Calculated properties

OH-terminated amorphous SiO$_{2}$ (4.1 OH nm⁻²), (ethylcyclopentadienyl)(pyrrolyl)ruthenium adsorbed, 1.45 nm² supercell by HSE06-D3(BJ)//r²SCAN+rVV10 (remark: not checked against measurements; one patch of a glass that a learned potential made; the slab has a lower form) -> molecular adsorption energy (negative if bound) -1.63 eV